Calculated properties

Zn$_5$SSe$_2$Te$_2$ (Imm2, No. 44) by DFT-r2SCAN -> maximum distance from Te to its first-shell neighbors 2.604 angstrom